Calculations on Cs₃Pd₂Br₇ (I4/mmm, tetragonal) with r2SCAN+rVV10 yield a magnetic moment of 0.00 μB/atom.